Simulation summary

Compound	Space group	Case	Theory	E<sub>f</sub> [eV/atom]
Heusler SnTiRu<sub>2</sub>	Fm-3m	-	r2SCAN meta-GGA	-0.6
NdMg<sub>4</sub>Ga<sub>2</sub> intermetallic	Cmmm	-	r2SCAN meta-GGA	-0.3
Mg2Ge3O8	C2/m	-	r2SCAN+rVV10	-2.3
calcium iron rhenium oxide (Ca<sub>2</sub>FeReO<sub>6</sub>)	P2<sub>1</sub>/c	-	r2SCAN meta-GGA	-2.4
Fe<sub>7</sub>GaAl<sub>4</sub> intermetallic	P-3m1	-	r2SCAN meta-GGA	-0.2
platinum silver selenide (PtAg<sub>2</sub>Se)	Cmcm	-	r2SCAN meta-GGA	-0.1
MoRu<sub>6</sub>In<sub>5</sub> intermetallic	Cmmm	-	r2SCAN meta-GGA	0.0
Ta36Al12BC11	P2/m	no spin	r2SCAN meta-GGA	-0.5